First-principles data

We ran r2SCAN on Zn at an interstitial site (Zn(i)) in fluorite-type CoSi2 and found that its change in total cell magnetisation on addition of one zinc atom is 0.00 μ_B.